Simulation summary

Task: estimate the harmonic transition-state theory on optB88-vdW//rev-vdW-DF2 result for the reaction Ru(EtCp)(dmpd)* → Ru(CH3C(CH)CHC(CH2)CH3)(EtCp)* + H* on Ru(0001) precovered with 0.6 (EtCp) per nm² (1.59 nm² cell, dmpd: 2,4-dimethylpentadienyl) (remark: the same calculation in rev-vdW-DF2 missed its lab check on clean surfaces' barriers; any barrier to entering the layer is left out; may be too fast, as any rise to the separated fragments isn't counted).
Answer: log10 of the reaction probability per collision from the gas (300 °C, if the layer doesn't block it) 0.0

Q: What does harmonic transition-state theory on rev-vdW-DF2 give for the reaction MoCp(CO)2(NO)* → MoCp(CO)2* + NO* on Mo(110) precovered with 11.4 H per nm² (1.75 nm² cell) (remark: this method missed its lab check on clean surfaces' barriers; only an estimate, as no saddle converged; may be too fast, as any rise to the separated fragments isn't counted)?
A: The log10 of the reaction probability per collision from the gas (300 °C, if the layer doesn't block it) is 0.0.